Simulation summary

LiTlO2 in R-3m by DFT-HSE06 -> theoretical band gap 2.05 eV